Calculated properties

Compound & Symmetry & Case & Functional & Band gap by HSE06 with 50% exact exchange [eV] \\
\hline
mercury iodide (HgI$_7$) & P$\bar{1}$, triclinic & share: 50 & HSE06 with 50% exact exchange & 0.00 \\